DFT results

Within r²SCAN, monoclinic ZrO2, space group P21/c (in-plane lattice fixed to the polar phase's (001) plane at -2% biaxial strain, most stable orientation of this phase) (remark: not checked against measurements) is found to have a mean static relative permittivity at constant strain of 19.1, a static ε^S33 in the film frame, long axis along the normal and twofold axis in the plane of 16.2, a mean optical dielectric constant of 4.89, a smallest principal static relative permittivity, strain-clamped of 15.9, an intermediate principal low-frequency dielectric constant at constant strain, ionic plus electronic of 20.3 and a largest eigenvalue of the static dielectric tensor at fixed strain of 21.2. Within LDA, P21/c HfO2 with 12.5% of the cations replaced by Lu and 12.5% by Nb (0 GPa, Hf24Lu4Nb4O64 quasirandom supercell, single configuration) is found to have a mean static relative permittivity at constant strain of 18.9, a smallest principal static relative permittivity, strain-clamped of 15.2, an intermediate principal low-frequency dielectric constant at constant strain, ionic plus electronic of 19.7 and a largest eigenvalue of the static dielectric tensor at fixed strain of 21.8. Ce-substituted Hf0.5Zr0.5O2 (monoclinic, P21/c) with a Ce cation fraction of 9.38% (0 GPa, Zr15Hf14Ce3O64 quasirandom supercell, single configuration) was studied in r²SCAN, where its mean static relative permittivity at constant strain equals 20.3, its smallest principal static relative permittivity, strain-clamped equals 17.3, its intermediate principal low-frequency dielectric constant at constant strain, ionic plus electronic equals 20.8 and its largest eigenvalue of the static dielectric tensor at fixed strain equals 22.8. tetragonal (P42/nmc) HfO2 with Si on 9.38% of the cation sites (stress-free, one quasi-random Hf29Si3O64 cell) was studied in r²SCAN (remark: the same calculation in r2SCAN+rVV10 missed its lab check; the tetragonal cell is distorted, and is tetragonal only on average), where its mean static relative permittivity at constant strain equals 30.8, its smallest principal static relative permittivity, strain-clamped equals 17.9, its intermediate principal low-frequency dielectric constant at constant strain, ionic plus electronic equals 34.9 and its largest eigenvalue of the static dielectric tensor at fixed strain equals 39.7. tetragonal (P42/nmc) Hf0.5Zr0.5O2 with Ga on 3.12% of the cation sites and Ta on 3.12% of the cation sites (stress-free, one quasi-random Hf15Zr15GaTaO64 cell) was studied in HSE06 (remark: the same calculation in r2SCAN+rVV10 missed its lab check), where its mean static relative permittivity at constant strain equals 61.1, its smallest principal static relative permittivity, strain-clamped equals 18.1, its intermediate principal low-frequency dielectric constant at constant strain, ionic plus electronic equals 60.7 and its largest eigenvalue of the static dielectric tensor at fixed strain equals 104.4. Within r²SCAN, o-HfO2:Zr (Pca2₁, 50% of cations) with the dopants filling successive neighbouring cation planes stacked along [100] (σ = 0, Hf16Zr16O64 supercell) is found to have a mean static relative permittivity at constant strain of 23.6, a static dielectric tensor component ε11 at fixed strain, with 1 along the long axis a of 20.5, a strain-clamped static dielectric constant εbb of 25.8 and a static relative permittivity εr along the polar c-axis at constant strain of 24.6. Within r²SCAN, Ce-doped polar orthorhombic HfO2 (Pca2₁) with Ce on 37.5% of cation sites (0 GPa, Hf20Ce12O64 quasirandom supercell, single configuration) (remark: the polar phase is strongly distorted; linear only in small fields) is found to have a mean static relative permittivity at constant strain of 33.1, a static dielectric tensor component ε11 at fixed strain, with 1 along the long axis a of 25.2, a strain-clamped static dielectric constant εbb of 31.0 and a static relative permittivity εr along the polar c-axis at constant strain of 43.0. Within r²SCAN+rVV10, Al-doped monoclinic HfO2 (P21/c) with Al on 6.25% of cation sites and charge-compensating vacancies on 1.56% of O sites (on a (001) polar-phase template at +2% epitaxial strain, in its own energetically favored orientation, one Hf30Al2O63 quasirandom configuration) (remark: not checked against measurements) is found to have a mean static relative permittivity at constant strain of 17.1, a clamped out-of-plane static permittivity, with the long and twofold axes both in the film plane of 19.2, a mean optical dielectric constant of 4.46, a smallest principal static relative permittivity, strain-clamped of 14.5, an intermediate principal low-frequency dielectric constant at constant strain, ionic plus electronic of 17.3 and a largest eigenvalue of the static dielectric tensor at fixed strain of 19.5. monoclinic Hf0.5Zr0.5O2, space group P21/c (on a (111) polar-phase template at +3% epitaxial strain, in its own energetically favored orientation, one Hf16Zr16O64 quasirandom configuration) was studied in r²SCAN (remark: not checked against measurements), where its mean static relative permittivity at constant strain equals 20.4, its static relative permittivity perpendicular to the film plane, strain held fixed, long axis inclined about 55° and twofold axis about 55° to the normal, the normal within the obtuse monoclinic angle equals 20.5, its mean optical dielectric constant equals 4.83, its smallest principal static relative permittivity, strain-clamped equals 16.5, its intermediate principal low-frequency dielectric constant at constant strain, ionic plus electronic equals 21.4 and its largest eigenvalue of the static dielectric tensor at fixed strain equals 23.3. cation-codoped polar orthorhombic ZrO2 containing In (12.5% of cation sites) and Nb (12.5% of cation sites) (0 GPa, Zr24In4Nb4O64 quasirandom supercell, single configuration) was studied in PBEsol, where its mean static relative permittivity at constant strain equals 28.0, its static dielectric tensor component ε11 at fixed strain, with 1 along the long axis a equals 23.7, its strain-clamped static dielectric constant εbb equals 30.6 and its static relative permittivity εr along the polar c-axis at constant strain equals 29.6. Mg-substituted polar orthorhombic Hf0.5Zr0.5O2 with Mg on 6.25% of cation sites and 3.12% of the O sites vacant to compensate it ((111) growth plane, 0% biaxial strain, disorder represented by a single quasi-random Hf15Zr15Mg2O62 supercell) was studied in LDA (remark: not checked against measurements), where its mean static relative permittivity at constant strain equals 23.3, its through-thickness static dielectric constant at fixed strain equals 24.2, its mean optical dielectric constant equals 5.16, its static dielectric tensor component ε11 at fixed strain, with 1 along the long axis a equals 19.8, its strain-clamped static dielectric constant εbb equals 24.1 and its static relative permittivity εr along the polar c-axis at constant strain equals 26.0. Mg-substituted polar orthorhombic HfO2 with Mg on 3.12% of cation sites and 1.56% of the O sites vacant to compensate it ((111) growth plane, +1% biaxial strain, disorder represented by a single quasi-random Hf31MgO63 supercell) was studied in r²SCAN (remark: not checked against measurements), where its mean static relative permittivity at constant strain equals 22.5, its through-thickness static dielectric constant at fixed strain equals 21.8, its mean optical dielectric constant equals 4.63, its static dielectric tensor component ε11 at fixed strain, with 1 along the long axis a equals 19.5, its strain-clamped static dielectric constant εbb equals 24.4 and its static relative permittivity εr along the polar c-axis at constant strain equals 23.6. Ca-doped tetragonal (P42/nmc) ZrO2 with Ca on 6.25% of cation sites and compensating vacancies on 3.12% of O sites (on a (111) polar-phase template at +2% epitaxial strain, in its own energetically favored orientation, one Zr30Ca2O62 quasirandom configuration) was studied in r²SCAN (remark: the same calculation in r2SCAN+rVV10 missed its lab check; the tetragonal cell is distorted, and is tetragonal only on average), where its mean static relative permittivity at constant strain equals 33.9, its static permittivity normal to the film at fixed strain, with its fourfold axis at about 55° to the film's normal equals 27.1, its smallest principal static relative permittivity, strain-clamped equals 24.5, its intermediate principal low-frequency dielectric constant at constant strain, ionic plus electronic equals 29.1 and its largest eigenvalue of the static dielectric tensor at fixed strain equals 48.1. Within PBEsol, Mg-doped rutile TiO2 with 1 Mg replacing Ti and 1 O vacancy per 8 formula units ((110) film commensurately strained to a RuO2 substrate, minimum-energy configuration among those examined, P1, ideal rutile axes ordered a ≤ b, single domain, 0 K, all strains held constant) (remark: the same calculation in r2SCAN+rVV10 missed its lab check; for one orientation of the dopants; the cell is polar, so this may be a frozen ferroelectric's response; undoped rutile TiO2 comes out much too soft) is found to have an average static permittivity ⟨εs⟩ of 129, an out-of-plane static κ of 101, an εa(0) of 84.6, a b-axis static dielectric constant of 83.4 and a static permittivity parallel to the c axis of 218. Within r²SCAN, polar orthorhombic (Pca21) HfO2 with W on 12.5% of the cation sites and compensating vacancies on 6.25% of the cation sites (stress-free, one quasi-random Hf26W4O64 cell) is found to have a mean static relative permittivity at constant strain of 25.0, a static dielectric tensor component ε11 at fixed strain, with 1 along the long axis a of 20.9, a strain-clamped static dielectric constant εbb of 26.6 and a static relative permittivity εr along the polar c-axis at constant strain of 27.7. Ruddlesden-Popper Sr5Ti4O13 ((001) film at -2% biaxial strain, space group Ccce, the ideal Ruddlesden-Popper cell's axes a ≤ b, single domain at 0 K and fixed strain) was studied in r²SCAN+rVV10 with PBEsol's Born charges and ε∞ (remark: this method missed its lab check), where its average static permittivity ⟨εs⟩ equals 83.9, its out-of-plane static κ equals 72.9, its εa(0) equals 89.4, its b-axis static dielectric constant equals 89.4 and its static permittivity parallel to the c axis equals 72.9. the anatase polymorph of TiO2 with 1 Ca and 2 Ta incorporated substitutionally at Ti sites for every 16 formula units (lowest-energy config. found, stress = 0, SG P1, ideal anatase axes, a ≤ b, single domain, const. strain, T = 0 K) was studied in LDA (remark: the same calculation in r2SCAN+rVV10 missed its lab check; the cell is polar, so this may be a frozen ferroelectric's response), where its average static permittivity ⟨εs⟩ equals 54.3, its εa(0) equals 84.5, its b-axis static dielectric constant equals 53.2 and its static permittivity parallel to the c axis equals 25.2. Within r²SCAN+rVV10, polar orthorhombic (Pca21) ZrO2 with Ti on 6.25% of the cation sites ((001) film at -1% biaxial strain, one quasi-random Zr30Ti2O64 cell) (remark: not checked against measurements) is found to have a mean static relative permittivity at constant strain of 26.3, a through-thickness static dielectric constant at fixed strain of 28.7, a mean optical dielectric constant of 5.18, a static dielectric tensor component ε11 at fixed strain, with 1 along the long axis a of 22.2, a strain-clamped static dielectric constant εbb of 27.9 and a static relative permittivity εr along the polar c-axis at constant strain of 28.7. Within r²SCAN+rVV10 with PBEsol's Born charges and ε∞, anatase TiO2 with 2 Nd for Ti and 1 O vacancy in 8 formula units (lowest arrangement found, stress-free, space group P1, the ideal anatase cell's axes a ≤ b, single domain at 0 K and fixed strain) (remark: this method missed its lab check; the anatase cell is probably only metastable; the anatase cell is partly reconstructed) is found to have an average static permittivity ⟨εs⟩ of 18.5, an εa(0) of 23.7, a b-axis static dielectric constant of 16.9 and a static permittivity parallel to the c axis of 14.8. Within r²SCAN, monoclinic (P21/c) Hf0.5Zr0.5O2 with Gd on 12.5% of the cation sites, Ti on 6.25% of the cation sites and compensating vacancies on 3.12% of the O sites (stress-free, one quasi-random Hf13Zr13Gd4Ti2O62 cell) is found to have a mean static relative permittivity at constant strain of 21.6, a smallest principal static relative permittivity, strain-clamped of 16.2, an intermediate principal low-frequency dielectric constant at constant strain, ionic plus electronic of 20.9 and a largest eigenvalue of the static dielectric tensor at fixed strain of 27.7. monoclinic (P21/c) Hf0.5Zr0.5O2 with Y on 3.12% of the cation sites, Sc on 3.12% of the cation sites and compensating vacancies on 1.56% of the O sites (stress-free, one quasi-random Hf15Zr15YScO63 cell) was studied in PBEsol, where its mean static relative permittivity at constant strain equals 19.1, its smallest principal static relative permittivity, strain-clamped equals 16.0, its intermediate principal low-frequency dielectric constant at constant strain, ionic plus electronic equals 19.9 and its largest eigenvalue of the static dielectric tensor at fixed strain equals 21.6. Within PBEsol, CaHfO3 perovskite (-2% biaxially strained (001) film, P21/m structure, pseudo-cubic axes a ≤ b, single-domain fixed-strain response at 0 K) (remark: not checked against measurements) is found to have an average static permittivity ⟨εs⟩ of 27.9, an out-of-plane static κ of 30.2, an εa(0) of 20.2, a b-axis static dielectric constant of 33.3 and a static permittivity parallel to the c axis of 30.2. TiO2:In (rutile, 4 In_Ti + 2 V_O in 8 f.u.) (lowest arrangement found, stress-free, space group Imma, the ideal rutile cell's axes a ≤ b, single domain at 0 K and fixed strain) was studied in LDA (remark: the same calculation in r2SCAN+rVV10 missed its lab check; the rutile cell is probably only metastable; undoped rutile TiO2 comes out much too soft), where its average static permittivity ⟨εs⟩ equals 18.2, its εa(0) equals 15.2, its b-axis static dielectric constant equals 15.2 and its static permittivity parallel to the c axis equals 24.3. Within LDA, Ce-substituted HfO2 (monoclinic, P21/c) with a Ce cation fraction of 6.25% (0 GPa, Hf30Ce2O64 quasirandom supercell, single configuration) is found to have a mean static relative permittivity at constant strain of 18.3, a smallest principal static relative permittivity, strain-clamped of 15.2, an intermediate principal low-frequency dielectric constant at constant strain, ionic plus electronic of 18.9 and a largest eigenvalue of the static dielectric tensor at fixed strain of 20.9.